First-principles data

vdW-DF3-opt1 predicts that sodium at the tantalum position (site 2 of 2) in 4Hb-TaSe2 (P63/mmc) (25% Na-doped) has a DOS within ~0.4 eV of E_F of 0.597 states/eV per atom.
HSE06 predicts that In5N2PAs2 (Cm) has a DOS within ~0.4 eV of E_F of 0.020 states/eV per atom.
WC predicts that Ti2Ir5Rh (I4/mmm) has a DOS within ~0.4 eV of E_F of 0.774 states/eV per atom.
HSEsol gives nickel at the gold position (site 1 of 2) in Au3Ag12Cu (P4/mmm) (substituted fraction x = 1/6) a DOS within ~0.4 eV of E_F of 0.263 states/eV per atom.